{"compound": "B3EuH12", "space_group": "Fm-3c", "method": "r2SCAN shifted to the HSE06 gap", "α at 589 nm (direct transitions only) [per μm]": 0.00, "limiting efficiency of a 0.5-micrometre-thick solar cell based on the direct absorption spectrum [%]": 6.3}
{"compound": "c-indium oxide", "method": "r2SCAN shifted to the HSE06 gap", "α at 589 nm (direct transitions only) [per μm]": 0.00, "limiting efficiency of a 0.5-micrometre-thick solar cell based on the direct absorption spectrum [%]": 2.2}
{"compound": "GdLiPdSn", "space_group": "F-43m", "method": "r2SCAN shifted to the HSE06 gap", "α at 589 nm (direct transitions only) [per μm]": 56, "limiting efficiency of a 0.5-micrometre-thick solar cell based on the direct absorption spectrum [%]": 7.8}
{"compound": "MgS4Yb2 thiospinel", "method": "r2SCAN shifted to the HSE06 gap", "α at 589 nm (direct transitions only) [per μm]": 0.00, "limiting efficiency of a 0.5-micrometre-thick solar cell based on the direct absorption spectrum [%]": 16.1}